Relaxed structures from a DFT study of these cases:
- a Si dangling bond (backed by two C and one N) with Sb in place of the Si near the interface of nitrided SiO2 on 4H-SiC(11-20)
- a Si dangling bond (backed by two C and one N) near the interface of nitrided SiO2 on 4H-SiC(11-20)

They can include metastable forms and reference structures, such as a clean host or a free molecule. Learned potentials proposed many of the starting structures, and made any amorphous part.

A periodic cell (C68H3N12O60SbSi106, charge -1, net moment 1 μB), relaxed in HSE06:
250
Lattice="10.6618 0 0 0 10.0772 0 0.2082 1.0451 27.3764" pbc="T T T"
C 2.87 2.035 0.535
Si 2.671 0.144 0.628
Si 9.927 5.451 0.721
Si 6.199 7.815 0.737
C 6.304 9.688 0.727
Si 8.016 0.408 0.762
Si 6.29 2.852 0.807
N 0.846 4.807 0.838
Si 4.594 5.265 0.795
Si 0.925 7.858 0.798
N 7.865 2.149 0.947
N 6.219 4.603 0.93
N 4.631 7.022 0.923
N 9.977 7.199 0.917
N 1.024 9.616 0.883
C 8.926 4.678 2.147
Si 0.076 0.27 2.202
Si 5.377 0.263 2.222
C 10.658 2.106 2.228
Si 3.569 2.722 2.183
Si 8.938 2.773 2.21
C 3.564 4.628 2.217
Si 1.794 5.273 2.197
Si 7.163 5.283 2.227
C 1.876 7.16 2.24
C 7.2 7.172 2.178
Si 3.648 7.738 2.226
Si 8.969 7.822 2.21
C 3.635 9.633 2.158
C 8.96 9.705 2.182
C 5.348 2.145 2.259
Si 2.717 0.213 3.717
Si 8.071 0.263 3.747
C 2.689 2.11 3.727
Si 0.902 2.743 3.704
Si 9.824 5.283 3.73
Si 6.293 7.797 3.745
C 6.289 9.689 3.748
C 8.043 2.16 3.779
Si 6.264 2.765 3.775
C 0.931 4.642 3.757
C 6.273 4.659 3.778
Si 4.481 5.261 3.762
C 4.516 7.161 3.783
C 9.831 7.187 3.766
Si 0.96 7.796 3.764
C 0.943 9.679 3.762
Si 5.39 0.239 5.278
Si 0.062 0.25 5.286
C 0.053 2.14 5.303
C 5.369 2.132 5.302
Si 3.586 2.744 5.269
Si 8.942 2.762 5.296
C 3.597 4.634 5.297
C 8.937 4.654 5.284
Si 1.82 5.265 5.281
Si 7.162 5.282 5.295
C 1.841 7.164 5.3
C 7.176 7.177 5.288
Si 3.616 7.792 5.294
Si 8.951 7.804 5.29
C 3.614 9.681 5.277
C 8.947 9.692 5.29
C 2.711 2.131 6.828
C 8.043 2.138 6.839
Si 0.936 2.757 6.823
Si 6.266 2.759 6.822
C 0.94 4.646 6.832
C 6.271 4.649 6.834
Si 4.493 5.273 6.82
Si 9.83 5.28 6.815
C 4.505 7.17 6.835
C 9.837 7.175 6.829
Si 0.951 7.797 6.821
Si 6.279 7.799 6.813
C 0.946 9.685 6.836
C 6.278 9.687 6.82
Si 2.719 10.316 6.814
Si 8.055 10.323 6.818
C 7.173 7.174 8.349
Si 5.387 10.32 8.345
C 5.377 2.136 8.359
C 10.711 2.133 8.371
Si 3.601 2.757 8.358
Si 8.936 2.758 8.366
C 3.605 4.647 8.363
C 8.938 4.647 8.361
Si 1.829 5.278 8.353
Si 7.164 5.281 8.355
C 1.841 7.173 8.357
Si 3.615 7.798 8.36
Si 8.948 7.798 8.351
C 3.611 9.688 8.362
C 8.945 9.687 8.362
Si 10.72 10.318 8.368
C 2.71 2.135 9.912
C 8.04 2.136 9.911
Si 0.931 2.754 9.899
Si 6.265 2.763 9.883
C 0.939 4.643 9.895
C 6.273 4.652 9.896
Si 4.499 5.28 9.886
Si 9.825 5.275 9.89
C 4.513 7.177 9.901
C 9.843 7.17 9.886
Si 0.958 7.795 9.882
Si 6.289 7.801 9.875
C 0.949 9.684 9.923
C 6.28 9.688 9.878
Si 2.724 10.316 9.9
Si 8.057 10.319 9.892
C 5.38 2.148 11.416
C 10.703 2.129 11.438
Si 3.592 2.764 11.445
C 8.924 4.641 11.439
C 3.62 4.657 11.427
Si 1.835 5.268 11.416
Si 7.152 5.286 11.425
C 1.854 7.175 11.406
C 7.183 7.182 11.406
Si 3.634 7.799 11.436
Si 8.969 7.8 11.412
C 3.614 9.696 11.448
C 8.943 9.692 11.435
Si 5.4 10.324 11.402
Si 8.919 2.746 11.452
Si 10.72 10.309 11.467
Si 9.846 5.284 12.94
C 9.896 7.171 12.942
C 6.298 9.693 12.942
C 2.664 2.145 13.029
C 8.018 2.127 13.031
Si 0.889 2.721 12.996
Si 6.25 2.771 12.964
C 0.931 4.625 12.963
C 6.267 4.662 13.007
Si 4.481 5.289 12.979
C 4.56 7.172 13.001
Si 1.002 7.79 12.955
Si 6.325 7.797 12.956
Si 2.708 10.338 12.989
Si 8.075 10.299 12.996
C 0.954 9.678 13.071
N 5.221 2.144 14.239
N 2.021 7.106 14.22
N 10.573 2.006 14.311
N 3.49 4.627 14.295
N 7.331 7.14 14.254
N 9.015 9.579 14.335
Si 3.643 2.876 14.45
Si 1.883 5.374 14.387
Si 7.246 5.384 14.445
Si 8.942 7.817 14.411
Si 5.348 10.46 14.351
Si 8.993 2.768 14.517
C 9.001 4.671 14.529
Si 3.593 7.823 14.456
C 3.653 9.688 14.465
Si 10.6 10.333 14.551
H 3.144 10.042 15.37
O 6.342 10.13 15.573
O 0.919 5.165 15.706
O 9.644 7.114 15.725
H 8.42 2.281 15.789
O 6.474 4.949 15.799
Si 9.982 5.507 15.892
O 4.182 7.326 15.887
O 3.154 2.529 15.983
O 0.441 9.921 16.078
O 4.162 4.684 17.106
Si 5.74 5.056 17.212
Si 6.386 10.023 17.151
Si 3.342 3.327 17.396
O 9.545 5.071 17.389
Si 4.628 7.599 17.409
O 5.132 9.12 17.604
O 7.764 9.35 17.587
Si 0.533 9.996 17.709
O 6.403 1.416 17.767
O 5.824 6.568 17.759
O 0.401 1.464 18.126
O 1.913 3.585 18.072
O 6.407 4.005 18.233
O 1.952 9.454 18.268
O 3.405 7.345 18.43
O 4.225 2.515 18.494
O 10.072 9.177 18.556
Si 5.83 2.574 18.704
Si 0.954 2.682 19.011
Si 9.877 5.048 18.966
Si 8.521 9.301 19.004
O 0.426 6.08 19.289
Si 2.746 8.514 19.327
O 10.334 3.568 19.424
O 7.888 8.037 19.781
O 8.623 5.514 19.887
O 8.26 10.602 19.939
O 3.967 9.277 20.05
O 6.307 2.339 20.21
O 1.81 2.182 20.279
O 1.781 7.924 20.483
Si 0.647 6.812 20.72
Si 8.43 6.881 20.756
Si 7.205 1.221 20.961
O 9.893 7.432 21.211
O 6.147 10.16 21.444
Si 4.569 9.762 21.466
Si 2.368 1.846 21.746
O 3.737 1.013 21.797
O 1.012 5.73 21.862
O 7.465 6.638 22.014
O 8.058 1.983 22.106
O 1.188 1.01 22.481
O 4.322 8.58 22.531
O 2.74 3.164 22.601
O 9.709 4.108 22.66
O 7.027 4.237 22.918
Si 8.339 3.287 23.042
Si 0.209 5.159 23.154
Si 6.852 5.81 23.284
O 5.316 6.314 23.54
Si 4.932 7.881 23.854
O 10.206 6.338 24.006
O 1.317 4.577 24.149
O 6.372 8.541 24.092
Si 1.056 10.887 24.083
Si 2.426 3.421 24.174
O 1.923 9.619 24.527
O 10.173 10.783 24.467
O 8.573 2.792 24.566
O 7.708 5.994 24.648
O 1.722 2.1 24.794
O 3.747 3.72 25.034
O 8.884 8.264 25.013
O 7.584 10.524 24.988
Si 9.106 6.669 25.127
O 3.968 8.197 25.12
Si 8.899 1.349 25.212
Si 7.437 8.943 25.211
Si 2.834 9.164 25.787
Si 4.122 3.957 26.604
O 9.506 6.175 26.606
O 6.935 8.422 26.643
O 3.411 10.448 26.636
O 9.144 1.318 26.793
O 5.696 3.489 26.81
O 4.164 5.589 26.847
O 1.843 8.39 26.794
H 5.973 11.087 27.217
Sb 1.091 3.922 27.339
